## hydroxylated α-cristobalite SiO2(101) (single silanols, 4.9 OH/nm²), band of the Si-O stretch of OH bonded to Ru and Si (one mode per cell) at the reacting site after the step O-H* + Ru(EtCp)(dmpd) → O-Ru(dmpd)* + EtCpH (dmpd = 2,4-dimethylpentadienyl), computational cell 1.6 nm² in area
r²SCAN+rVV10 results
remark: not checked against measurements; the product may have lower forms
IIR per cell (E ⊥ surface): 34 km/mol